DFT results

PBE0@PBE run on Na3WN3 [Cc], +0.5% biaxial strain in the (010) plane finished: calculated energy band gap = 3.50 eV
vdW-DF-C09 run on monoclinic Y2ScGaAlN5 [Cm], uniaxial [100] strain of -1.5% finished: calculated energy band gap = 0.83 eV
GW (G0W0@PBE) run on HfO2 [P42/nmc], +1% uniaxial strain along [001] finished: calculated energy band gap = 6.10 eV; vs experiment: unstrained HfO2 (phase not stated): band gap = 5.6 eV
PBE run on Cs2GeCl3I3 [R3m], +0.75% uniaxial strain along [0001] finished: calculated energy band gap = 0.46 eV